DFT results

Compound  System  Theory  Remark  Result
bare anatase TiO2(101)  F atom (bonded to Ti of the surface; F-surface Ti 1.95 Å) of reacted NF3 (split into NO (with O from the slab, with no bond to the surface) and 3 × F (on Ti)), coverage 0.86 per nm²  r2SCAN ΔSCF on r2SCAN+rVV10 geometries  not checked against measurements; other products may be lower  initial-state part of the F 1s shift (relative to F bonded to N in gaseous NF3) -2.13 eV
hydroxylated wurtzite ZnO(0001), with 5.6 bridging OH per nm²  F atom (bonded to Cl; accepting an H bond from O) of intact adsorbed ClF3, coverage 0.92 per nm²  r2SCAN ΔSCF on r2SCAN+rVV10 geometries  not checked against measurements; the slab has an unscreened polarization field; partly dissociated, with a bond stretched by over 18%; at best metastable, as a reacted form is lower; a bond of the surface opens  initial-state part of the F 1s shift (relative to F bonded to Cl in gaseous ClF3, 1.61 Å from its heavy neighbour) -5.91 eV